First-principles data

Sc3NiGa3Ge2 in P-62m by r2SCAN → theoretical band gap 0.0 eV
Bi5 S3 Sb1 Te6 in Cm, no. 8, two-dimensional (2D) nanosheet, 1L by LDA → theoretical band gap 0.6 eV